Calculations on a Sn–O defect pair (Sn_Ga–O_As) in gallium monoarsenide (charge +1, spin 1/2, about C3v symmetry, nucleus: As with 3 Ga at 2.46 to 2.47 Å and 1 Sn at 2.61 Å, 2.61 Å from the atom with the most spin, mean of 3 alike) with DD-PBE0 on HSE06 geometries (remark: this charge is never the stable one; the isotropic part lacks core polarization) yield a Fermi contact hyperfine constant of ⁷⁵As of 9.19 MHz and a ⁷⁵As dipolar hyperfine coupling A_dip (A∥ = A_iso + 2A_dip) of 29.7 MHz.